Computed values

| Crystal | Symmetry | System | Theory | Energy of fluorine adsorption with the regularized-restored SCAN (r²SCAN) functional [eV] |
|---|---|---|---|---|
| Nb4SiC3 MAX phase | - | (10-10)-oriented surface | r2SCAN meta-GGA | -1.926 |
| ZrTaN | P4/nmm | (110) surface, slab: large | r2SCAN meta-GGA | -2.197 |